Within HSE06 on r2SCAN+rVV10 geometries, O-deficient antipolar orthorhombic (Pbca) Hf0.5Zr0.5O2 with 1.56% of the O sites vacant, uncompensated (no applied stress, one SQS realization with cell contents Hf16Zr16O63) (remark: not checked against measurements) is found to have a highest filled level relative to the polar Pca21 phase's (aligned at the anions) of -0.02 eV and a lowest empty level relative to the polar Pca21 phase's (aligned at the anions) of -0.01 eV.
Within HSE06 on r2SCAN+rVV10 geometries, Pb-doped monoclinic Hf0.5Zr0.5O2 (P21/c) with Pb on 6.25% of cation sites and charge-compensating vacancies on 3.12% of O sites (no applied stress, one SQS realization with cell contents Hf15Zr15Pb2O62) (remark: not checked against measurements) is found to have a highest filled level relative to the polar Pca21 phase's (aligned at the anions) of 0.03 eV and a lowest empty level relative to the polar Pca21 phase's (aligned at the anions) of 0.07 eV.